First-principles data

Within r²SCAN, the TaTiLuO6 (10-1) surface (No. 14) is found to have a surface energy σ of 1.36 J/m^2.
The (010) surface of VO2(B) (C2/m) was studied in r²SCAN, where its surface energy σ equals 0.83 J/m^2.